First-principles data

a bilayer of MoSSe (S-Mo-Se from the bottom) on MoSSe (Se-Mo-S from the bottom) in AbA BcB stacking, at -2% biaxial strain, sites lettered from the bottom, anions in capitals by rev-vdW-DF2 (remark: not checked against measurements) -> VB edge position relative to E<sub>vac</sub> on the upper side -4.993 eV, CBM vs. vacuum (top surface) -3.993 eV
SnSSe (S-Sn-Se from the bottom) on ZrSe<sub>2</sub> bilayer in AbC AbC stacking, site order bottom to top, uppercase = anion, coherently strained layers by r2SCAN+rVV10 (remark: not checked against measurements) -> zone-center VBM energy with the top-side vacuum level set to zero -5.700 eV, fraction of the VBM probability density in layer 1 from the bottom 100 %, fraction of the VBM probability density in layer 2 from the bottom 0.00 %, CBM at M vs. vacuum (top surface) -5.161 eV, layer-projected weight of the conduction band minimum (CBM) on layer 1 from the bottom 31 %, layer-projected weight of the conduction band minimum (CBM) on layer 2 from the bottom 69 %
a bilayer of GaSe-type GaInS2 (S-Ga-In-S from the bottom) in AbbA CaaC stacking, sites lettered from the bottom, anions in capitals by optB86b-vdW (remark: not checked against measurements) -> VB edge position relative to E<sub>vac</sub> on the upper side -6.537 eV, CBM vs. vacuum (top surface) -5.136 eV
parallel bilayer CdI<sub>2</sub> with AbC BcA stacking, stacking listed bottom to top, anions in uppercase by HSE06 on r2SCAN+rVV10 geometries (remark: not checked against measurements) -> valence-band maximum (VBM) aligned to the vacuum above the slab (at a fraction 0.18 of the Γ→M line) -6.907 eV, fraction of the VBM probability density in layer 1 from the bottom 50 %, fraction of the VBM probability density in layer 2 from the bottom 50 %, CBM at M vs. vacuum (top surface) -3.704 eV, layer-projected weight of the conduction band minimum (CBM) on layer 1 from the bottom 50 %, layer-projected weight of the conduction band minimum (CBM) on layer 2 from the bottom 50 %
AbC/AcB structure of antiparallel (AP) bilayer CdCl<sub>2</sub>, stacking listed bottom to top, anions in uppercase by optB86b-vdW (remark: not checked against measurements) -> VB edge position relative to E<sub>vac</sub> on the upper side -8.061 eV, CBM vs. vacuum (top surface) -4.366 eV
6-layer MoS<sub>2</sub> film with stacking AbA BcB CaC BcB CaC AbA, lettered from the bottom, stacking listed bottom to top, anions in uppercase by r2SCAN+rVV10 (remark: not checked against measurements) -> zone-center VBM energy with the top-side vacuum level set to zero -5.581 eV, fraction of the VBM probability density in layer 1 from the bottom 1 %, fraction of the VBM probability density in layer 2 from the bottom 11 %, fraction of the VBM probability density in layer 3 from the bottom 26 %, fraction of the VBM probability density in layer 4 from the bottom 29 %, fraction of the VBM probability density in layer 5 from the bottom 24 %
AbC/AcB structure of antiparallel (AP) bilayer CdBr<sub>2</sub>, stacking listed bottom to top, anions in uppercase by DFT (LDA) (remark: not checked against measurements) -> VB edge position relative to E<sub>vac</sub> on the upper side -7.200 eV, CBM vs. vacuum (top surface) -4.213 eV
a bilayer of GaSe-type GaInTe2 (Te-In-Ga-Te from the bottom) on GaSe-type GaInTe2 (Te-Ga-In-Te from the bottom) in AbbA BccB stacking, sites lettered from the bottom, anions in capitals by optB86b-vdW (remark: not checked against measurements) -> VB edge position relative to E<sub>vac</sub> on the upper side -5.125 eV, CBM vs. vacuum (top surface) -4.261 eV
bilayer of HfSSe (S-Hf-Se from the bottom) in AbC AbC stacking, stacking listed bottom to top, anions in uppercase by DFT (LDA) (remark: not checked against measurements) -> VB edge position relative to E<sub>vac</sub> on the upper side -5.805 eV, CBM vs. vacuum (top surface) -5.393 eV
AbC/AcB structure of antiparallel (AP) bilayer MgCl<sub>2</sub>, stacking listed bottom to top, anions in uppercase by r2SCAN+rVV10 (remark: not checked against measurements) -> E<sub>VBM</sub> − E<sub>vac</sub> (top-side vacuum, k at 0.21 of Γ→K) -8.573 eV, fraction of the VBM probability density in layer 1 from the bottom 49 %, fraction of the VBM probability density in layer 2 from the bottom 51 %
an antiparallel bilayer of H-WTe2 on HfS2 in AbC AcA stacking, sites lettered from the bottom, anions in capitals, strained to a common lattice by optB86b-vdW (remark: not checked against measurements; rough, as the gap is nearly or fully closed) -> VB edge position relative to E<sub>vac</sub> on the upper side -4.910 eV, CBM vs. vacuum (top surface) -4.927 eV
a bilayer of MoSiGeN4 (N-Si-N-Mo-N-Ge-N from the bottom) on MoSi2N4 in AbBcBbA CbBaBbC stacking, sites lettered from the bottom, anions in capitals, strained to a common lattice by rev-vdW-DF2 (remark: not checked against measurements) -> VB edge position relative to E<sub>vac</sub> on the upper side -6.034 eV, CBM vs. vacuum (top surface) -4.514 eV